Simulation summary

Compound; Space group; System; Theory; Result
Ca1 O11 Ti5; Pnma; -; r2SCAN+U; bulk modulus B 177 GPa
Ca2 Pd6 Sb1 (01-15) surface; R-3m; -; r2SCAN meta-GGA; surface energy per unit area 1.13 J/m^2
CsOsO3N; Pnma; -; r2SCAN meta-GGA; "shear elastic modulus 5 GPa; Young's modulus 13 GPa"
3R-molybdenum(IV) selenide; R3m; F at an interstitial site; the study of a defect (r2SCAN+rVV10, against HSE06's band edges); "ΔHf of the defect at EF = E_VBM + Eg/2 in its most favorable growth limit 1.61 eV; midgap interstitial formation energy E_form relative to the elemental phase -1.18 eV"
Ag3Sn2Ge3P6; I-43m; -; HSE06 hybrid DFT; calculated lowest direct bandgap 0.53 eV
Nb4 W5 (001) surface; I4/mmm; -; r2SCAN meta-GGA; surface energy per unit area 3.50 J/m^2
ordered InSb0.75As0.25; P-43m; Ni at the In position; the study of a defect (r2SCAN+rVV10, against HSE06's band edges); ΔHf of the defect at EF = E_VBM + Eg/2 in its most favorable growth limit 1.88 eV
Al4 C4 Sn1 (10-10) surface; P63mc; -; r2SCAN meta-GGA; surface energy per unit area 1.65 J/m^2